Computed values

Within hybrid DFT (HSE06), Cd2InSbO6 (space group R3) (+2.25% uniaxial strain along [0001]) is found to have a mean electron effective mass of 0.21 m_e.
C2H6N10O2 (space group P-1, #2) (ε_biax = -2% in the (001) plane) was studied in rVV10 (remark: doubtful), where its mean electron effective mass equals 3.95 m_e.
Li9NSe3 (space group Pm-3m, #221) was studied in DFT (r2SCAN), where its mean electron effective mass equals 0.35 m_e.
Within DFT (PBEsol), La7O5F11 (space group C2) is found to have a mean electron effective mass of 1.36 m_e.
InAlSb2 (space group R3m) (+2% biaxial strain in the (0001) plane, other dimensions held) was studied in DFT (r2SCAN), where its mean electron effective mass equals 0.04 m_e.
Within HSE06+D3, Br2Cl4Hf3 (space group P3m1, #156) (ε_biax = -0.75% in the (0001) plane) is found to have a mean electron effective mass of 0.56 m_e.
BrFSn (space group P21/m, #11) was studied in TASK, where its mean electron effective mass equals 0.32 m_e.
Within PBEsol+D3, carbon bisulfide (space group Cmce, #64) (pressurized to 1 GPa) is found to have a mean electron effective mass of 0.95 m_e.